Calculated properties

r2SCAN gives ZnNiCr4S8 in F-43m a local magnetic moment on Ni of -1.32 Bohr magnetons and a local magnetic moment on Cr of 2.73 Bohr magnetons.
r2SCAN+rVV10 gives BiY2Sb in I4_1/amd an Y 4d projected DOS at the Fermi level (states/eV per Y atom) of 0.14, a Bi 6s projected DOS at the Fermi level (states/eV per Bi atom) of 0.00, a Bi 6p projected DOS at the Fermi level (states/eV per Bi atom) of 0.087, a Sb 5s projected DOS at the Fermi level (states/eV per Sb atom) of 0.00 and a Sb 5p projected DOS at the Fermi level (states/eV per Sb atom) of 0.075.
r2SCAN+rVV10 gives BSF in P2_1/m a stiffness coefficient c44 of 2.5 GPa, a stiffness coefficient c55 of 3.1 GPa, a stiffness coefficient c66 of 11.0 GPa, a stiffness coefficient c15 of 2.0 GPa, a stiffness coefficient c25 of 0.5 GPa and a stiffness coefficient c35 of -2.1 GPa.
r2SCAN gives PdRh2Nb3 in P4/mmm a reflectivity at 450 nm of 56 %, a reflectivity at 550 nm of 64 %, a reflectivity at 633 nm of 63 % and a reflectivity at 650 nm of 63 %.